r²SCAN run on NiNa2O2 (Cmc21) finished: Kurtz–Perry effective second-harmonic generation coefficient dKP = 1.99 pm/V, largest nonlinear optical coefficient d with fundamental and second harmonic polarised in the same direction = 3.44 pm/V, Miller's delta = 0.075 pm/V
r²SCAN run on Sm2Be2GeO7 (P-421m) finished: Kurtz–Perry effective second-harmonic generation coefficient dKP = 0.28 pm/V, largest nonlinear optical coefficient d with fundamental and second harmonic polarised in the same direction = 0.38 pm/V, Miller's delta = 0.015 pm/V